When monolayer Mo0.25W0.75S2 stacked on monolayer WTeS is calculated with r2SCAN+rVV10, the interface binding energy is 17.99 meV Å⁻², the vdW gap width is 3.386 Å and the interlayer dipole step is -0.033 eV.
When InGaP2(100) [zincblende (110)] grown on Tl2PtCl6(110) is calculated with r2SCAN+rVV10, the W_sep is 0.35 J m⁻², the shortest film–substrate distance is 2.09 Å and the dipole potential step across the interface is -1.27 eV.
We ran r2SCAN+rVV10 with HSE06 band edges on a MgS(100)/CaGe2O5(10-1) stack and found that its band offset VBM(MgS) − VBM(CaGe2O5) is 1.54 eV and its band offset CBM(MgS) − CBM(CaGe2O5) is 0.71 eV.
When TiRh3 on c-BN(001) is calculated with r²SCAN, the areal energy density of the interface is 2.90 J m⁻².
When TiN(001)/MoSi2(101) is calculated with r2SCAN+rVV10, the W_sep is 1.88 J m⁻², the interfacial work of adhesion (bounded above by 2γ of the metal) is 1.88 J m⁻², the contact angle is 87 degrees and the interfacial spacing d is 1.91 Å.
We ran r2SCAN+rVV10 on InN(10-10) grown on TmOI(001) and found that its W_sep is 0.32 J m⁻², its shortest film–substrate distance is 3.34 Å and its dipole potential step across the interface is 0.59 eV.
We ran r2SCAN+rVV10 on Ba(110)/Ta-ended Ta2N(10−11) and found that its W_sep is 2.25 J m⁻², its interfacial work of adhesion (bounded above by 2γ of the metal) is 0.80 J m⁻², its contact angle is 0 degrees and its interfacial spacing d is 1.95 Å.
When a Cu2SnS3(010)/Ga2Se3(010) stack is calculated with r2SCAN+rVV10 with HSE06 band edges, the band offset VBM(Cu2SnS3) − VBM(Ga2Se3) is 0.90 eV and the band offset CBM(Cu2SnS3) − CBM(Ga2Se3) is -0.55 eV.
When a TiAlN2(001) [rock salt (100)]/Ho2O3(110) stack is calculated with r2SCAN+rVV10 with HSE06 band edges (remark: this method failed a lab check: a barrier's change between two metals on one substrate; 4f levels left out), the electron Schottky barrier is 0.29 eV and the hole Schottky barrier is 5.24 eV.
When Cu(001)/SnO(001) is calculated with r2SCAN+rVV10 (remark: this method failed a lab check: a work of adhesion's change between two substrates), the W_sep is 1.29 J m⁻², the interfacial work of adhesion (bounded above by 2γ of the metal) is 1.29 J m⁻² and the contact angle is 111 degrees.
When AuCu on c-BN(001) is calculated with r2SCAN with HSE06 band edges (remark: this method failed its lab check), the electron Schottky barrier is 3.53 eV and the hole Schottky barrier is 2.26 eV.
We ran HSE on C impurity at the As site of the TiN(001)/In0.5Ga0.5As(001) heterointerface (1.44×10¹⁴ cm⁻²) (remark: an idealized interface; the same calculation in r2SCAN failed its lab check on Si and Ge) and found that its site energy when replacing arsenic in the interior of In0.5Ga0.5As, with the main interface site taken as zero is 0.81 eV and its energy difference (As site in the 3rd atomic plane of In0.5Ga0.5As minus main interface site) is 0.00 eV.